Calculated properties

ordered Ba0.5Sr0.5As2 (Pm) (300 K) was studied in r2SCAN+rVV10 (remark: metallic, and in good metals electrons carry most of the heat; the lattice part leaves out scattering by electrons, so may be too high), where its lattice thermal conductivity (a) equals 2.0 W/(m K), its lattice thermal conductivity (b) equals 4.2 W/(m K) and its lattice thermal conductivity (c) equals 1.4 W/(m K).